Calculated properties

two-step thermal ALD of Mo on Mo(110) (first CpMo(CO)2(NO), then CH3CH2OH), doses: 10 Pa for 2 s then 100 Pa for 10 s, with 5 s purges by a mean-field microkinetic model on rev-vdW-DF2 (worse than guessing on published processes) (remark: this model missed its lab check; the model has no sink for the precursor's carbon, so any that stays limits growth; no growth of Mo, with solid C favoured; that may be false, as this functional puts deposition too far uphill) => net Mo deposition per ALD cycle at 100 °C 0.00 atoms/nm², net Mo deposition per ALD cycle at 200 °C 0.00 atoms/nm², net Mo deposition per ALD cycle at 300 °C 0.00 atoms/nm², net Mo deposition per ALD cycle at 400 °C 0.00 atoms/nm²